Computed values

Calculations on the (001) surface of Al₃BS₆ [P2₁/c, No. 14] with r2SCAN yield a surface energy γ of 0.43 J m⁻². With r²SCAN+rVV10, we obtain for the (21-30) surface of ScZrTi [P-6m2] a surface energy γ of 1.83 J m⁻². With r²SCAN+rVV10, we obtain for the (101̄1) surface of KBaBi [P6₃/mmc, No. 194] a surface energy γ of 0.54 J m⁻². Calculations on the (100) surface of Fe₅AlS₈ [F4̄3m, No. 216] with r2SCAN yield a surface energy γ of 0.41 J m⁻². Calculations on the (102) surface of V2MoH [I-4m2] with r2SCAN yield a surface energy γ of 2.58 J m⁻². Calculations on the (210) surface of In₂GeS [Pna2₁, No. 33] with r2SCAN yield a surface energy γ of 0.52 J m⁻². Calculations on the (001) surface of NaBr₂Cl [Pnma, No. 62] with r²SCAN+rVV10 yield a surface energy γ of 0.20 J m⁻². With r2SCAN, we obtain for the (321) surface of RuOs₃Si₄ [Im3̄m, No. 229] a surface energy γ of 2.14 J m⁻². With r²SCAN+rVV10, we obtain for the (031) surface of Zn₅In₁₈AlO₅N₁₉ [Pm, No. 6] a surface energy γ of 1.58 J m⁻². With r2SCAN, we obtain for the (331) surface of MgAgP [F-43m] a surface energy γ of 0.75 J m⁻². Calculations on the (331) surface of Zr₃Al₂SiN [Fd3̄m, No. 227] with r2SCAN yield a surface energy γ of 1.69 J m⁻². Calculations on the (321) surface of In₃SiS₄ [I4̄3m, No. 217] with r2SCAN (remark: perhaps lowered by a distortion) yield a surface energy γ of 0.01 J m⁻². Calculations on the (103) surface of ZnMnS2 [I-42d] with r2SCAN yield a surface energy γ of 0.73 J m⁻². Calculations on the (601) surface of MgSiAs2 [C222] with r2SCAN (remark: may be polar) yield a surface energy γ of 0.75 J m⁻². Calculations on the (0001) surface of ZrNb8 [R-3] with r2SCAN yield a surface energy γ of 2.32 J m⁻². With r2SCAN, we obtain for the (110) surface of BaIrSi₃ [I4mm, No. 107] a surface energy γ of 0.95 J m⁻².